When the elementary step Ru(C₂H₅)(CO)* + * → Ru(C₂H₅)* + CO* on Ru(0001) is calculated with r²SCAN+rVV10//rev-vdW-DF2 (remark: the same calculation in rev-vdW-DF2 missed its lab check), the activation barrier from the adsorbed reactant is 0.32 eV.